First-principles data

Calculations on the etch step (*O)2SiF2 + HF(g) + HF(g) → (*O)SiF3 + *OH + HF(g) (HF breaking the Si-O back bond, with a second HF as the proton's relay; once the site has reacted with 1 HF) on (101) face of α-cristobalite SiO<sub>2</sub> carrying 4.9 NH<sub>2</sub> per nm² (1.63 nm² cell) with HSE06-D3(BJ)//r²SCAN+rVV10 with a CCSD(T) cluster correction (remark: not checked against measurements; the surface is metastable, as it has a lower form) yield a combined adsorption energy E<sub>ads</sub> of both molecules in the pre-reaction complex (negative if favourable) of -1.23 eV, a relative energy of the separated products (separated reactants = 0) of -0.16 eV and a final-state energy relative to the separated reactants (products still adsorbed) of -0.56 eV.
With r²SCAN+rVV10, we obtain for the etch step (*N)2(*NH)SiH + HF(g) + H2O(g) → (*N)(*NH)SiHF + *NH + H2O(g) (HF breaking the Si-N back bond (to *N), with H2O as the proton's relay) on β-Si3N4(0001) with 6.0 Si-H and 6.0 NH per nm² (1.50 nm² cell) (remark: not checked against measurements) a combined adsorption energy E<sub>ads</sub> of both molecules in the pre-reaction complex (negative if favourable) of -1.05 eV, a relative energy of the separated products (separated reactants = 0) of -0.09 eV, a reaction energy ΔE at the most favourable site found (isolated reactants to isolated products) of -0.52 eV and a final-state energy relative to the separated reactants (products still adsorbed) of -0.41 eV.
Calculations on the etch step (*Ge)2Ge(OH)2 + H2O(g) + H2O(g) → (*Ge)Ge(OH)3 + *GeH + H2O(g) (H2O breaking the Ge-Ge back bond, with a second H2O as the proton's relay; once the site has reacted with 1 H2O) on Ge(100)-(2×1):H with one H per dimer atom (1.28 nm² cell) with HSE06-D3(BJ)//r²SCAN+rVV10 with a ωB97M-V cluster correction (remark: not checked against measurements) yield a combined adsorption energy E<sub>ads</sub> of both molecules in the pre-reaction complex (negative if favourable) of -0.99 eV, a relative energy of the separated products (separated reactants = 0) of 0.15 eV, a final-state energy relative to the separated reactants (products still adsorbed) of -0.12 eV and a desorption energy of the gas-phase product of 0.27 eV.